DFT results

Compound, Space group, Functional, Mass per unit volume [g/cm^3], Energy above the lowest-energy combination of other phases [meV/atom], E_coh [eV atom⁻¹], DOS at EF [per eV per atom]
AlAg7Ba, Imm2, DFT (r2SCAN), 7.60, 78, 2.93, 0.41